First-principles data

compound, space group, theory, layer spacing in the crystal [Å], shortest contact between layers [Å]
C₃H₃AgN₂O₃S, No. 14, r2SCAN+rVV10, 3.18, 2.02
AgTe₅, No. 63, r2SCAN+rVV10, 6.73, 3.27
C₁₂H₈AgN₂O₄, No. 14, r2SCAN+rVV10, 4.81, 2.40
Ni₂CuBi₄, No. 63, r2SCAN+rVV10, 6.36, 3.59